Rb2LiAsF6 [Fm-3m] by rVV10 → atomic volume 14.8 Å³ per atom
HfZr3Pb2As2 [P-6m2] by PET-OMat-S (machine-learned potential) → atomic volume 22.9 Å³ per atom